compound; symmetry; system; theory; remark; result; lab value
Al5P3S3; Pmm2; -; r2SCAN; signs depend on the cell's orientation; "piezoelectric polarisation per unit strain, e15 -0.09 C/m2; piezoelectric polarisation per unit strain, e24 -0.24 C/m2; piezoelectric polarisation per unit strain, e31 0.02 C/m2; piezoelectric polarisation per unit strain, e32 -0.08 C/m2; piezoelectric polarisation per unit strain, e33 0.02 C/m2"; -
OsFeO4; I4_1md; T = 300 K; r2SCAN+U; -; "median phonon mean free path for heat conduction 77 nm; median speed of heat-carrying phonons 3.2 km s⁻¹; median relaxation time of heat-carrying phonons 21 ps"; -
inverse spinel cobalt orthotitanate; Imma; -; r2SCAN+U and HSE06; -; "high-frequency dielectric constant 4.89; ionic part of the relative permittivity 59.8; optical refractive index 2.21; birefringence magnitude 0.145; reflectivity below the band gap 0.142; electronic polarizability 10.2 Å³ per formula unit"; -
Ce7Ir3; P63mc; -; r2SCAN; -; total magnetic moment per atom 0.20 μ_B/atom; -
Ba2CaGa2As4; C2/m; -; r2SCAN+rVV10; -; "shortest Ga–As distance 2.40 Å; shortest Ca–As distance 2.96 Å; shortest Ba–As distance 3.30 Å"; -
Ca2Sb2O7; Fd-3m; -; HSE06 with spin–orbit coupling; -; carrier concentration n = p in the undoped material at 900 K 2.2e+16 cm^-3; -
Cu3SbSe4; P-43m; -; r2SCAN; -; "average vibrational frequency of the copper atoms 124 cm⁻¹; average vibrational frequency of the antimony atoms 126 cm⁻¹; average vibrational frequency of the selenium atoms 144 cm⁻¹"; -
PrSr2SbO6; P2_1/c; -; r2SCAN; 4f levels left out; "energy above hull (E_hull) 0.0 meV atom⁻¹; theoretical density 5.93 g cm⁻³; formation energy with SOC -2.815 eV atom⁻¹"; PrSr2SbO6 (tetragonal): density = 6.02 g/cm³
Y5ScN6; C2/m; at 600 K; r2SCAN; -; "a-axis lattice thermal conductivity 3.8 W/m·K; κ_L along b 3.8 W/m·K; κ_ph ∥ c 3.7 W/m·K"; -
Mg3AsN; P4/mbm; electrons; r2SCAN with spin–orbit coupling; -; peak relaxation-time-normalized power factor at 300 K with S at least 100 μV K⁻¹ in absolute value 12 ×10¹⁰ W/(m K² s); -
AlGaMgTe2Se2; P1; T = 300 K; r2SCAN+rVV10; -; "upper cut-off frequency enclosing 50% of the integrated spectral thermal conductivity κ(ω) 35 cm⁻¹; upper cut-off frequency enclosing 90% of the integrated spectral thermal conductivity κ(ω) 77 cm⁻¹"; -
Mn2TiO4; P4322; -; r2SCAN+U and HSE06; -; ε(0) 19.1; -
VO(PO4); C2/c; -; r2SCAN; "has imaginary modes; without LO-TO splitting"; ω_max(Γ) 1110 cm⁻¹; -
Fe2Ba2LiN3; C2/c; -; r2SCAN and HSE06; -; frequency of the highest polar LO mode 647 cm⁻¹; -
Hf3Lu4O12; P-1; -; r2SCAN; -; "one-dimensional √⟨u²⟩ for O at 0 K 5.3 pm; one-dimensional √⟨u²⟩ for O at 300 K 7.5 pm; one-dimensional √⟨u²⟩ for Lu at 0 K 2.9 pm; one-dimensional √⟨u²⟩ for Lu at 300 K 6.3 pm; one-dimensional √⟨u²⟩ for Hf at 0 K 2.7 pm; one-dimensional √⟨u²⟩ for Hf at 300 K 5.8 pm"; -
Ba3Te2S; P-3m1; holes; r2SCAN with spin–orbit coupling; -; "thermopower at 300 K for a doping level of 1e+18 cm⁻³ 426 uV/K; thermopower at 300 K for a doping level of 1e+19 cm⁻³ 237 uV/K; thermopower at 300 K for a doping level of 1e+20 cm⁻³ 99 uV/K; thermopower at 300 K for a doping level of 1e+21 cm⁻³ 42 uV/K"; -
IrLiF6; R-3; -; r2SCAN; without LO-TO splitting; ω_max(Γ) 671 cm⁻¹; -
RhFeNi2O6; R3; -; r2SCAN+U; -; "phonon band centre 361 cm⁻¹; equivalent Debye temperature for the first phonon frequency moment 693 K; widest gap in the phonon density of states 31 cm⁻¹; zero-point vibrational energy (ZPVE) 67.2 meV atom⁻¹; c_v at 298 K 0.514 J/g·K"; -
Al2CoMn; P4/mmm; -; r2SCAN; -; "rms thermal displacement of Mn atoms parallel to c at 298 K 0.066 Å; root mean square atomic displacement (Mn, ⊥ c, 298 K) 0.066 Å; rms thermal displacement of Co atoms parallel to c at 298 K 0.074 Å; root mean square atomic displacement (Co, ⊥ c, 298 K) 0.059 Å; rms thermal displacement of Al atoms parallel to c at 298 K 0.071 Å; root mean square atomic displacement (Al, ⊥ c, 298 K) 0.065 Å"; -
B13C2; R-3m; C 1s core level; HSE06; -; binding energy relative to the Fermi level 280.39 eV; -
SnBeAg2Se4; I-4; T = 300 K; r2SCAN+rVV10; -; "cubic anharmonicity of the forces at classical thermal amplitudes as a percentage of the harmonic term 22; percentage contribution of four-phonon processes to the scattering of heat-carrying phonons 36; off-diagonal contribution to lattice thermal conductivity in percent 16"; -
ZnAl2Se4 (zinc aluminum selenide); I-4; -; r2SCAN; -; "frequency ω of the strongest infrared-active mode 324 cm⁻¹; absolute infrared intensity of the most intense band 591 km/mol; ΣI_IR 2094 km/mol; frequency of the highest polar LO mode 399 cm⁻¹"; -
AuPS2; Pm; -; r2SCAN+rVV10; -; "average on-site force constant of Au 131 N/m; average on-site force constant of P 301 N/m; average on-site force constant of S 160 N/m"; -
SrMgGe; Pnma; -; HSE06 with spin–orbit coupling; -; "carrier concentration n = p in the undoped material at 300 K 1e+16 cm^-3; carrier concentration n = p in the undoped material at 600 K 1.2e+18 cm^-3; carrier concentration n = p in the undoped material at 900 K 9.1e+18 cm^-3"; -
BiAgOF2; Cmcm; -; r2SCAN; -; "Fröhlich coupling constant α for electrons 2.68; electron polaron binding energy 116 meV; polaron effective mass m*_p (electron) 1.0 m₀; ⟨ħω_LO⟩ 42 meV"; -
CdHg2Te3; Cc; -; r2SCAN+rVV10; -; "energy above hull (E_hull) 4 meV atom⁻¹; cohesive energy E_c 2.00 eV atom⁻¹; theoretical density 7.15 g cm⁻³; formation energy with SOC -0.285 eV atom⁻¹"; -
PbAs2O6; P-31m; conduction electrons; r2SCAN with spin–orbit coupling; -; "maximum power factor divided by relaxation time at 300 K 2.4 ×10¹⁰ W/(m K² s); maximum power factor divided by relaxation time at 600 K 6.6 ×10¹⁰ W/(m K² s); maximum power factor divided by relaxation time at 900 K 12 ×10¹⁰ W/(m K² s)"; -
Mg2CaAs2; P-3m1; -; HSE06 with spin–orbit coupling; -; "Seebeck coefficient S_a of the undoped material at 900 K -647 uV/K; undoped c-axis Seebeck coefficient at 900 K 670 uV/K"; -
D022 Pt3V; I4/mmm; 2p core orbital of vanadium, reference: vanadium, in space group 229; r2SCAN; -; "binding energy relative to the Fermi level 512.26 eV; core-level binding energy shift 0.16 eV; core-level shift in the initial-state approximation 1.06 eV; core-hole screening contribution to the binding energy shift -0.91 eV"; -
Ag2Y2TeSe3; Cm; -; r2SCAN with spin–orbit coupling; -; "intrinsic electrical conductivity in the most conductive direction divided by the relaxation time at 600 K 0.00011 ×10¹⁸ per Ω m s; intrinsic electrical conductivity in the most conductive direction divided by the relaxation time at 900 K 0.0070 ×10¹⁸ per Ω m s; σ_2/τ (undoped, 600 K) 9.4e-05 ×10¹⁸ per Ω m s; σ_2/τ (undoped, 900 K) 0.0056 ×10¹⁸ per Ω m s; undoped electrical conductivity over relaxation time along the third principal axis at 600 K 5.8e-05 ×10¹⁸ per Ω m s; undoped electrical conductivity over relaxation time along the third principal axis at 900 K 0.0033 ×10¹⁸ per Ω m s"; -
Ga2Sr2S5; Pbca; -; r2SCAN; -; "square root of the a-axis mean-square displacement of Sr at 298 K 0.101 Å; square root of the b-axis mean-square displacement of Sr at 298 K 0.124 Å; rms thermal displacement of Sr atoms parallel to c at 298 K 0.106 Å; square root of the a-axis mean-square displacement of Ga at 298 K 0.100 Å; square root of the b-axis mean-square displacement of Ga at 298 K 0.096 Å; rms thermal displacement of Ga atoms parallel to c at 298 K 0.096 Å"; -
MoMg3N4; C2/m; T = 600 K; r2SCAN; -; "median phonon mean free path for heat conduction 40 nm; median speed of heat-carrying phonons 4.2 km s⁻¹; median relaxation time of heat-carrying phonons 8.6 ps"; -